Crystal  System  Theory  net Bader charge of the carbon atom in the ground state [e]  Bader charge of C with the core hole (hole charge included) [e]  Extra electrons in the adsorbate's Bader volumes with the core hole relative to the ground state (overestimate of charge transfer)  max–min spread in initial-state C 1s chemical shifts among like atoms [eV]
(101) face of alpha-cristobalite SiO2 carrying 4.9 hydroxyls per square nanometre as single silanols  C atom (in a molecule with no bond to the surface; bonded to 2 H, C and S; one of 2 alike) of intact adsorbed Et2S, coverage 0.61 per nm²  r²SCAN on r²SCAN+rVV10 geometries  -0.11  -1.10  0.06  0.06